Computed values

According to r²SCAN+rVV10, the removal of one surface atom as CO2(g) on diamond(100)-(2×1), with one H on each dimer atom, after adsorbing 15.8 O per nm² (1.01 nm² surface cell) (remark: not checked against measurements; an upper bound) has a ΔE_rem (minimum over sites found, any ligands supplied by the surface) of 2.85 eV.

According to RPBE//r²SCAN+rVV10, the removal of one surface atom as GaF3(g) on GaN (10-10) slab, F-capped at every top Ga and H-capped at every top N, with 1.0 HF/nm² adsorbed (0.99 nm² surface cell) (remark: not checked against measurements; an upper bound) has a ΔE_rem (minimum over sites found, any ligands supplied by the surface) of 2.75 eV.

According to RPBE//r²SCAN+rVV10, the removal of one surface atom as LaF3(g) on initially bare hexagonal La2O3(0001), after adsorbing 5.8 HF per nm² (1.20 nm² cell) (remark: not checked against measurements; a rebuilt layer, which a real surface needn't reach; an upper bound) has a ΔE_rem (minimum over sites found, any ligands supplied by the surface) of 4.89 eV.

According to rev-vdW-DF2//r²SCAN+rVV10, the removal of one surface atom as WI2(g) on I-covered W(110) at a coverage of 10.6 I atoms/nm², starting from the clean surface (0.85 nm² surface cell) (remark: not checked against measurements; a rebuilt layer, which a real surface needn't reach; an upper bound) has a ΔE_rem (minimum over sites found, any ligands supplied by the surface) of 3.78 eV.

According to r²SCAN+rVV10, the removal of one surface atom as Rh(g) on initially bare Rh(100), after adsorbing 3.5 H per nm² (1.15 nm² cell) (remark: not checked against measurements; an upper bound; its electronic state is in doubt) has a ΔE_rem (minimum over sites found, any ligands supplied by the surface) of 6.50 eV.

At the RPBE//r²SCAN+rVV10 level, the removal of one surface atom as ZrCl(g) on Cl adsorbed on clean ZrN(100), coverage 7.2 nm⁻² (0.84 nm² surface cell) (remark: not checked against measurements; an upper bound) shows a ΔE_rem (minimum over sites found, any ligands supplied by the surface) of 6.38 eV.

According to r²SCAN+rVV10, the removal of one surface atom as TaF(g) on clean (100) surface of cubic TaN after uptake of 7.8 F atoms/nm² (0.77 nm² surface cell) (remark: not checked against measurements; an upper bound; r2SCAN+rVV10's magnetism here may be an artefact; the starting surface has a lower form) has a ΔE_rem (minimum over sites found, any ligands supplied by the surface) of 8.00 eV.

According to HSE06//r²SCAN+rVV10, the removal of one surface atom as HfF4(g) on reconstructed, F-bearing fluorinated monoclinic HfO2(-111) surface with 3.1 HF adsorbed per nm² (1.31 nm² surface cell) (remark: not checked against measurements; a rebuilt layer, which a real surface needn't reach; an upper bound) has a ΔE_rem (minimum over sites found, any ligands supplied by the surface) of 1.85 eV.

According to r²SCAN+rVV10, the removal of one surface atom as H2O(g) on tetragonal SrTiO3(001) surface with SrO termination, bare to begin with, plus 5.0 adsorbed HBr per nm² (1.21 nm² surface cell) (remark: not checked against measurements; a rebuilt layer, which a real surface needn't reach; an upper bound) has a ΔE_rem (minimum over sites found, any ligands supplied by the surface) of 2.00 eV.

According to RPBE//r²SCAN+rVV10, the removal of one surface atom as InI3(g) on initially bare InP(110), after adsorbing 8.2 I per nm² (1.47 nm² cell) (remark: not checked against measurements; a rebuilt layer, which a real surface needn't reach; an upper bound) has a ΔE_rem (minimum over sites found, any ligands supplied by the surface) of -0.34 eV.

At the r²SCAN+rVV10 level, the removal of one surface atom as Ag(g) on S-covered Ag(111) at a coverage of 13.9 S atoms/nm², starting from the clean surface (0.86 nm² surface cell) (remark: not checked against measurements; a rebuilt layer, which a real surface needn't reach; an upper bound) shows a ΔE_rem (minimum over sites found, any ligands supplied by the surface) of 3.14 eV.

According to RPBE//r²SCAN+rVV10, the removal of one surface atom as Co(g) on Si–Co–Si-terminated CoSi2(111) dosed from the pristine state to 24.6 adsorbed O per nm² (1.10 nm² surface cell) (remark: not checked against measurements; a rebuilt layer, which a real surface needn't reach; an upper bound; the slab may be too thin) has a ΔE_rem (minimum over sites found, any ligands supplied by the surface) of 4.61 eV.

At the r²SCAN+rVV10 level, the removal of one surface atom as PdCl2(g) on Cl-covered Pd(100) at a coverage of 13.2 Cl atoms/nm², starting from the clean surface (1.21 nm² surface cell) (remark: not checked against measurements; a rebuilt layer, which a real surface needn't reach; an upper bound; its electronic state is in doubt; r2SCAN+rVV10's magnetism here may be an artefact) shows a ΔE_rem (minimum over sites found, any ligands supplied by the surface) of 3.13 eV.

At the HSE06//r²SCAN+rVV10 level, the removal of one surface atom as H2O(g) on initially bare amorphous InGaZnO4, after adsorbing 6.0 HCl per nm² (1.16 nm² cell) (remark: not checked against measurements; a rebuilt layer, which a real surface needn't reach; an upper bound; one patch of a glass that a learned potential made) shows a ΔE_rem (minimum over sites found, any ligands supplied by the surface) of 0.64 eV.

According to r²SCAN+rVV10, the removal of one surface atom as GeCl2(g) on Ge(110):H (one H per top Ge atom) after 2.2 nm⁻² of the H is displaced by Cl (1.36 nm² surface cell) (remark: not checked against measurements; an upper bound) has a ΔE_rem (minimum over sites found, any ligands supplied by the surface) of 4.10 eV.

According to RPBE//r²SCAN+rVV10, the removal of one surface atom as SiI2(g) on Si(100) slab with I surface coverage of 13.5 atoms per square nanometre, built from the bare p(2×2) surface with buckled dimers (1.18 nm² surface cell) (remark: not checked against measurements; a rebuilt layer, which a real surface needn't reach; an upper bound; may include the layer's own relaxation) has a ΔE_rem (minimum over sites found, any ligands supplied by the surface) of -0.39 eV.

According to RPBE//r²SCAN+rVV10, the removal of one surface atom as GeH2(g) on 8.2 H atoms nm⁻² on initially bare Si0.5Ge0.5(100) with p(2×2) buckled dimers (1.23 nm² surface cell) (remark: not checked against measurements; a rebuilt layer, which a real surface needn't reach; an upper bound; one random arrangement of the alloy) has a ΔE_rem (minimum over sites found, any ligands supplied by the surface) of 2.90 eV.

At the HSE06//r²SCAN+rVV10 level, the removal of one surface atom as SiI4(g) on 4H-SiC(000-1) with each top C singly capped by H, 9.2 H per nm² of which are replaced by I (0.98 nm² surface cell) (remark: not checked against measurements; an upper bound; on the hexagonally stacked one of this polytype's two terraces; this coverage is unstable against its neighbours, or a lower structure was missed) shows a ΔE_rem (minimum over sites found, any ligands supplied by the surface) of -3.95 eV.

According to r²SCAN+rVV10, the removal of one surface atom as H2O(g) on Cu2O(111) (initially clean) + 7.3 HBr(ads) per nm² (1.24 nm² surface cell) (remark: not checked against measurements; a rebuilt layer, which a real surface needn't reach; an upper bound) has a ΔE_rem (minimum over sites found, any ligands supplied by the surface) of 0.56 eV.

According to rev-vdW-DF2//r²SCAN+rVV10, the removal of one surface atom as TiF4(g) on fluorinated anatase-phase TiO2(001) with 4.7 nm⁻² terminal F, after adsorbing 3.1 nm⁻² of HF (1.28 nm² surface cell) (remark: not checked against measurements; a rebuilt layer, which a real surface needn't reach; an upper bound) has a ΔE_rem (minimum over sites found, any ligands supplied by the surface) of 2.66 eV.

According to RPBE//r²SCAN+rVV10, the removal of one surface atom as NH3(g) on reconstructed, initially bare β-Si3N4(0001) surface with 9.3 HF/nm² adsorbed (1.50 nm² surface cell) (remark: not checked against measurements; a rebuilt layer, which a real surface needn't reach; an upper bound) has a ΔE_rem (minimum over sites found, any ligands supplied by the surface) of 0.02 eV.

According to rev-vdW-DF2//r²SCAN+rVV10, the removal of one surface atom as Au(g) on Cl-covered Au(111) at a coverage of 4.6 Cl atoms/nm², starting from the clean surface (0.87 nm² surface cell) (remark: not checked against measurements; an upper bound) has a ΔE_rem (minimum over sites found, any ligands supplied by the surface) of 3.43 eV.

According to rev-vdW-DF2//r²SCAN+rVV10, the removal of one surface atom as H2O(g) on non-crystalline Si2N2O with surface densities of 1.7 NH2, 3.4 OH and 3.4 NH per nm², after adsorbing 3.4 HF per nm² (1.18 nm² surface cell) (remark: not checked against measurements; a rebuilt layer, which a real surface needn't reach; an upper bound; one patch of a glass that a learned potential made; the starting surface has a lower form) has a ΔE_rem (minimum over sites found, any ligands supplied by the surface) of 1.24 eV.

At the HSE06//r²SCAN+rVV10 level, the removal of one surface atom as H2O(g) on clean (110) surface of rutile-phase SnO2 following HBr adsorption to a coverage of 1.6 molecules/nm² (1.29 nm² surface cell) (remark: not checked against measurements; an upper bound; sensitive to the slab's thickness) shows a ΔE_rem (minimum over sites found, any ligands supplied by the surface) of 4.64 eV.